[PBEsol] Sn2GeSiO8 (space group Cmmm), neutral oxygen vacancy defect (Vac_O) (next to 1 Ge, 1 Si and 1 Sn), 24-atom cell, chemical potentials of the pure elements: defect formation energy = 3.7 eV
[r2SCAN] Zn5SSe3Te (space group Imm2), neutral zinc vacancy defect (Vac_Zn) (site 2 of 5), 30-atom cell, chemical potentials of the pure elements: defect formation energy = 2.5 eV
[LDA] ScAlN2 (space group R3m), neutral aluminum vacancy defect (Vac_Al), 28-atom cell, chemical potentials of the pure elements: defect formation energy = 9.4 eV
[PBEsol] GaAlP2 (space group P3m1), neutral gallium vacancy defect (Vac_Ga), 36-atom cell, chemical potentials of the pure elements (remark: doubtful): defect formation energy = 4.4 eV
[PET-OMAD-S (machine-learned potential)] ruthenium dioxide (RuO2) (space group P42/mnm), neutral interstitial nitrogen (N_i), biaxially strained by +1% in the (001) plane, supercell of 24 atoms, ruthenium-rich: defect formation energy = 3.5 eV
[PBE+D3(BJ)] CdHgI4 (space group P-4m2), neutral H interstitial, 24-atom cell, from the pure elements: defect formation energy = 1.6 eV
[TPSS] Al4PAs2Sb (space group P3m1), neutral aluminum vacancy defect (Vac_Al) (next to 4 As), 32-atom cell, chemical potentials of the pure elements (remark: doubtful: it includes the strain energy of another functional's geometry): defect formation energy = 3.2 eV
[r2SCAN] Sn3Si5 (space group Cmm2), neutral silicon vacancy defect (Vac_Si) (site 3 of 3), 32-atom supercell, Si-rich conditions: defect formation energy = 1.8 eV